## Hf2Ni9As (P4/mmm), Nb substituting for Hf, 1 in 8
r2SCAN meta-GGA results
density of states within about 0.4 eV of the Fermi energy: 0.448 states/eV per atom